DFT results

When tetragonal CrW<sub>2</sub>TiN<sub>2</sub> (P4mm) is calculated with MACE-MPA-0 (machine-learned potential), the bulk modulus is 281 GPa.

When rhombohedral CdNaF<sub>3</sub> (R3c) (on the lattice of NaHgF3) is calculated with DFT-LDA (remark: doubtful: it relaxed to a cell whose proportions differ from the given one's by over 8%), the bulk modulus is 60 GPa.

We ran MACE-MPA-0 (machine-learned potential) on trigonal SnMnCl<sub>6</sub> (P312) (on the lattice of MgSnCl6) and found that its bulk modulus is 30 GPa.

We ran PET-OMat-S (machine-learned potential) on orthorhombic Ni<sub>5</sub>Pt<sub>2</sub>Co (Cmmm) and found that its bulk modulus is 193 GPa.